First-principles data

Task: estimate the DFT-r2SCAN result for YMgAl (P-62m).
Answer: N(E_F) divided by the mean N(E) on the fuller side 0.23 and fuller-side mean DOS ⟨N(E)⟩ 0.68 per eV per atom